Simulation summary

At the PBEsol level, CsGeCl3 [R3m, rhombohedral] shows a calculated band gap of 1.3 eV.